Computed values

HSE06 on r²SCAN geometries predicts that the F-43m InP host with magnesium incorporated at 3.12% of the indium lattice positions (6.1×10²⁰ cm⁻³) (periodic array of neutral dopants, at the undoped r2SCAN+rVV10 lattice, no spin-orbit coupling) (remark: not checked against measurements) has a free holes per dopant of 1 and a computed host bandgap before doping of 1.393 eV.

TASK on r²SCAN geometries gives the F-43m InAs host with zinc incorporated at 1.56% of the indium lattice positions (2.8×10²⁰ cm⁻³) (periodic array of neutral dopants, at the undoped r2SCAN+rVV10 lattice, no spin-orbit coupling) (remark: not checked against measurements) a free holes per dopant of 1.